Computed values

Formula  Symmetry  Method  Formation energy from the elements [eV per atom]
Sc2Se3  P-31c  r2SCAN  -1.95
yttrium tin telluride Y₄SnTe₃  Cmmm  r²SCAN+rVV10  -1.46
ZrTiRu  P4/nmm  r2SCAN  -0.47
scandium zirconium copper oxide Sc₂ZrCuO  P4/mmm  r2SCAN  -1.29
strontium calcium vanadium fluoride SrCa₂VF₈  P2/m  r²SCAN+U  -3.88
Li₄MnCl₆F  I4̄m2  r²SCAN+U  -1.93
sodium plutonium iodide Na₃PuI₆  C2  r²SCAN+U  -1.48
TlBeB₃O₆  Pna2₁  r2SCAN  -2.46
Ra₂Ca₂Sb₂O  I4/mmm  r²SCAN+rVV10  -1.82
Ti2BrCl3  Pmn21  r²SCAN+U+rVV10  -1.77
sodium terbium zirconium sulfide Na₃Tb₃ZrS₈  R3̄m  r2SCAN  -2.07
MoCrIr₂ intermetallic  I4/mmm  r2SCAN  -0.23